Simulation summary

r2SCAN gives H2TeO3 [P1] (under 5 GPa) a hole eff. mass (directional harmonic avg.) of 2.087 m₀. PBEsol gives LaAlTe3 [I-4m2] (remark: doubtful) a c11 of 74.61 GPa, a c12 of 42.91 GPa, a c13 of 19.98 GPa, a c33 of 93.97 GPa and a c44 of -2.04 GPa.